DFT results

IrCr2BiO8 (space group Cmmm); MACE-MPA-0 (machine-learned potential) (remark: without LO-TO splitting); top zone-centre optical mode: 704 cm^-1
Ta3Al4 (space group Immm); PET-OMat-S (machine-learned potential) (remark: without LO-TO splitting); top zone-centre optical mode: 407 cm^-1
LiNCO (space group R3m); vdW-DF2 (remark: without LO-TO splitting); top zone-centre optical mode: 2218 cm^-1
Ga4NP2Sb (space group P3m1); PET-OMat-S (machine-learned potential) (remark: without LO-TO splitting); top zone-centre optical mode: 546 cm^-1
NiAgCu2Al6 (space group P3m1); EAM (force field) (remark: without LO-TO splitting); top zone-centre optical mode: 304 cm^-1
SnHg2STe2 (space group P3m1); SG4 (remark: without LO-TO splitting); top zone-centre optical mode: 206 cm^-1
PbZnS2 (space group I-42d); PET-OMAD-S (machine-learned potential) (remark: without LO-TO splitting); top zone-centre optical mode: 324 cm^-1
Co4P4Se3S (space group R3); PET-OMat-S (machine-learned potential) (remark: without LO-TO splitting); top zone-centre optical mode: 409 cm^-1
YHg2Al2 (space group I4/mmm); GAM (remark: without LO-TO splitting); top zone-centre optical mode: 295 cm^-1
CsMoBr6 (space group R-3m); MACE-MPA-0 (machine-learned potential) (remark: without LO-TO splitting); top zone-centre optical mode: 224 cm^-1
C5H5I3GaN (space group P21/c); rVV10 (remark: without LO-TO splitting); top zone-centre optical mode: 3116 cm^-1
Cd3SbI3 (space group Pm); DFT (PBEsol) (remark: without LO-TO splitting); top zone-centre optical mode: 200 cm^-1
SrGeF6 (space group Fm-3m); PBEsol+D3(BJ)-ATM (remark: without LO-TO splitting); top zone-centre optical mode: 642 cm^-1
TaMo4Ni (space group P3m1); EAM (force field) (remark: without LO-TO splitting); top zone-centre optical mode: 214 cm^-1
MnPd10 (space group C2/m); PET-OMat-S (machine-learned potential) (remark: without LO-TO splitting); top zone-centre optical mode: 197 cm^-1
CsNa2P (space group Fm-3m); PBEsol+D3 (remark: without LO-TO splitting); top zone-centre optical mode: 162 cm^-1
UCd2O5 (space group C2/c); DFT (PBEsol) (remark: without LO-TO splitting); top zone-centre optical mode: 705 cm^-1
Na2InGaTe4 (space group I-42m); DFT (PBEsol) (remark: without LO-TO splitting); top zone-centre optical mode: 219 cm^-1
Co2PtAl3 (space group Cmmm); MACE-MPA-0 (machine-learned potential) (remark: doubtful: it relaxed to a cell whose proportions differ from the given one's by over 8%; without LO-TO splitting); top zone-centre optical mode: 342 cm^-1
La5Bi4Sb (space group Immm); PET-OMat-S (machine-learned potential) (remark: without LO-TO splitting); top zone-centre optical mode: 125 cm^-1
ZnInPSe (space group R3m); MACE-MPA-0+D3(BJ) (machine-learned potential) (remark: without LO-TO splitting); top zone-centre optical mode: 331 cm^-1
C10H10F6ClN2P (space group C2/m); PET-MAD-S 1.6+D3(BJ) (machine-learned potential) (remark: without LO-TO splitting); top zone-centre optical mode: 3229 cm^-1
HgZn2Te3 (space group Imm2); Stillinger-Weber (force field) (remark: without LO-TO splitting); top zone-centre optical mode: 271 cm^-1
MoMnFeGa (space group F-43m); r2SCAN meta-GGA (remark: without LO-TO splitting); top zone-centre optical mode: 300 cm^-1